Experiment gives AlN (P63mc) an electronic permittivity of 4.6 and a refractive index of 2.19 (at 589 nm). Within GGA-PBEsol, AlN is found to have a lowest Γ-point phonon frequency excluding acoustic modes (imaginary reported as negative) of 235.6 cm^-1, a mean high-frequency relative permittivity of 4.564, a long-wavelength index of refraction (isotropic average) of 2.136 and an optical anisotropy Δn (n_e − n_o) of 0.054.
Within GGA-PBE, AgCd (space group P4/mmm) is found to have a bulk modulus B_0 of 74 GPa.
A nanosheet of MoS₂ (lattice parameters set to TaS₂ values) was studied in LDA, where its DOS near E_F (about ±0.2 eV) equals 0.399 states/eV per atom.
HfTi₂MoN₄ (space group P3m1) was studied in PET-MAD-S 1.6 (machine-learned potential) (remark: without LO-TO splitting), where its ω_max(Γ) equals 685 cm^-1.